{"compound": "LiAgTa2O6", "space_group": "R3, No. 146", "system": "biaxial ε∥ = -1.5%, (0001) plane", "method": "PBEsol", "electron band mass [m_0]": 0.91}
{"compound": "PbSrZr2O6", "space_group": "P4/mmm, No. 123", "system": "constrained to the PbSrTi2O6 lattice", "method": "SCAN", "remark": "doubtful", "electron band mass [m_0]": 0.85}
{"compound": "Al4AsSb3", "space_group": "Cm", "system": "+1.5% biaxial strain in the (010) plane, other dimensions held", "method": "PBEsol", "electron band mass [m_0]": 0.09}
{"compound": "HfZrSe4", "space_group": "P2_1/m, No. 11", "method": "PBE", "electron band mass [m_0]": 0.34}
{"compound": "strontium hafnium oxide", "space_group": "P6_3/mmc, No. 194", "system": "constrained to the SrTiO3 lattice", "method": "r2SCAN", "electron band mass [m_0]": 0.50}
{"compound": "GeSiO4", "space_group": "C2, No. 5", "system": "uniaxial strain ∥ [001]: +4.5%", "method": "PBEsol", "electron band mass [m_0]": 0.61}
{"compound": "NbWReS6", "system": "sheet, +2.4% equibiaxial in-plane strain", "method": "PBE", "electron band mass [m_0]": 1.17}
{"compound": "CaMgOS", "space_group": "R3m, No. 160", "method": "revTPSS", "electron band mass [m_0]": 0.34}
{"compound": "InGa3N4", "space_group": "Pm, No. 6", "system": "uniaxial strain ∥ [010]: +1%", "method": "PBE", "electron band mass [m_0]": 0.10}
{"compound": "ZrSn3S4Se4", "space_group": "P3m1, No. 156", "system": "biaxial ε∥ = +2.4%, (0001) plane", "method": "LAK", "electron band mass [m_0]": 0.58}
{"compound": "SrAl2ZrO6", "space_group": "R32, No. 155", "system": "P = 16 GPa", "method": "PBE", "electron band mass [m_0]": 1.40}
{"compound": "Cd2Zn3S3Se2", "space_group": "R3m, No. 160", "system": "biaxial ε∥ = +0.8%, (0001) plane", "method": "LDA", "electron band mass [m_0]": 0.11}
{"compound": "SrAlSnH", "space_group": "P3m1", "method": "WC", "electron band mass [m_0]": 0.22}
{"compound": "Li7VAs4", "space_group": "C2/c, No. 15", "system": "[100], [010] shear strain component = +2.4%", "method": "PBEsol", "electron band mass [m_0]": 1.58}
{"compound": "K5CuSe3", "space_group": "P-62m, No. 189", "method": "rSCAN", "electron band mass [m_0]": 0.29}
{"compound": "Ga2SeS", "space_group": "R3m, No. 160", "system": "[1-100], [0001] shear strain component = +3.38%", "method": "PBE", "electron band mass [m_0]": 0.16}
{"compound": "W2S3Te", "space_group": "Imm2, No. 44", "method": "LDA", "electron band mass [m_0]": 0.43}
{"compound": "Cs2Pb2Cl3Br3", "space_group": "Pmm2, No. 25", "method": "PBEsol", "remark": "doubtful: the result may have an error that comes from the set-up or the analysis", "electron band mass [m_0]": 0.33}
{"compound": "cubic perovskite caesium cadmium fluoride", "system": "biaxial ε∥ = +1%, (111) plane", "method": "r2SCAN", "electron band mass [m_0]": 0.42}
{"compound": "Cu2ScGaO4", "space_group": "P-3m1", "method": "PBEsol", "electron band mass [m_0]": 0.47}
{"compound": "LuMgAlC2", "space_group": "P-4m2, No. 115", "method": "PBE", "electron band mass [m_0]": 0.28}
{"compound": "Sn3GeO4", "space_group": "C2/m, No. 12", "method": "GLLB-SC", "electron band mass [m_0]": 0.45}
{"compound": "monoclinic WO3", "space_group": "P21/c", "system": "-1% biaxial strain in the (001) plane", "method": "PBEsol", "remark": "doubtful", "electron band mass [m_0]": 0.43, "experimental value": "unstrained WO3 (P21/c): electron mass 0.9 m_e (298 K, approximate value)"}
{"compound": "Ba2SnTiO6", "space_group": "P4/mmm, No. 123", "system": "P = 8 GPa", "method": "r2SCAN", "electron band mass [m_0]": 0.39}